With HSE06, we obtain for CsRbCu₂F₆ in I422, no. 97 an enthalpy of formation of -2.09 eV/atom.
With r2SCAN, we obtain for Sb_Zn in CdZnSeTe in I2₁2₁2₁, no. 24 (1 out of 8) a lattice parameter a of 6.187 Å, a b-axis lattice constant of 6.179 Å, a cell length c of 12.30 Å, a mean distance between the dopant and its 4 nearest neighbours of 2.943 Å and a relative change in mean atomic volume of 2.865 %.
Calculations on In₈Sn in I4/mmm, no. 139 with PBEsol yield an enthalpy of formation of 0.00 eV/atom.
With HSE06, we obtain for the (100) facet of InGa₂P₃ in C2, no. 5 (film thickness 17.7 Å) an average nearest-neighbor distance of 2.385 Å, a height difference between the highest and lowest nuclei in the film of 16.22 Å and a minimum interatomic distance of 2.309 Å.
Calculations on the (112̄0) facet of BaLa₂Co in P3̄m1, no. 164 (film thickness 10.1 Å) with r2SCAN yield a DOS within ~0.2 eV of E_F of 1.286 states/eV per atom.
With HSE06, we obtain for neutral V_Ir in Ba₂IrPtGe in P4/nmm, no. 129 (30-atom host supercell, chemical potentials taken from the elemental phases) (remark: doubtful: it includes the strain energy of another functional's geometry) a formation energy E_f of 1.48 eV.
With Stillinger-Weber (force field), we obtain for HgZnCd2S4 in Amm2 a volume per atom of 23.6 A^3/atom.
With r²SCAN+rVV10, we obtain for neutral V_Te in BaSrTe₂ in R3̄m, no. 166 (28-site supercell) (remark: doubtful: the moment doesn't fit the electron count, so bands are partly filled on this k-mesh) a total magnetic moment per cell of 0.750 Bohr magnetons and a highest spin magnetic moment among all atomic sites of 0.021 Bohr magnetons.
Calculations on ZrRh3Ge2 in P63/mmc with MACE-MPA-0 (machine-learned potential) yield a minimum optical phonon frequency ω_min at the Γ point (imaginary modes negative) of 63.07 cm-1.
Calculations on FeCo₄Ni₈ in C2/m, no. 12 with HISS yield a magnetization M of 1.30 Bohr magnetons per atom.
With optB88-vdW, we obtain for Nb_Hf in Rb₂Ag₂HfS₄ in C222, no. 21 (1 out of 4) (remark: doubtful: the moment doesn't fit the electron count, so bands are partly filled on this k-mesh) a calculated maximum gap around the Fermi energy of 1.867 eV and a calculated energy gap between occupied and unoccupied states of 0.000 eV.
Calculations on an ultrathin sheet of FeC₆Sn₂N₆ in P3̄, no. 147 (1-layer-thick film) with revTPSS (remark: doubtful) yield a hole conductivity effective mass (directional harmonic mean) of 2.842 m₀.
Calculations on InAl₂GaBP₅ in Cm, no. 8 with PET-OMat-S (machine-learned potential) yield a K_0 of 80 GPa.
With GAM, we obtain for Ta₂IrGa₃ in P6₃/mmc, no. 194 a DOS within ~0.4 eV of E_F of 0.504 states/eV per atom.
Calculations on ScAg₃Zn₂ in P6₃/mmc, no. 194 with r²SCAN+D3(BJ)-ATM yield a volume per atom of 17.0 A^3/atom.
Calculations on Sn_S in cinnabar (mercuric sulfide) (1 out of 12) with r²SCAN+D3(BJ) yield a lattice parameter a of 4.183 Å, a cell length c of 9.578 Å, a mean distance between the dopant and its 2 nearest neighbours of 2.676 Å and a relative change in mean atomic volume of 2.393 %.